Calculated properties

Task: estimate the r²SCAN result for a neutral Zn vacancy (site 1 of 3) in Mg3CdZn3O7 [Cm] (28-atom cell).
Answer: mean outward shift of the defect site's first shell of neighbours 0.256 Å and largest shift of a host atom 0.352 Å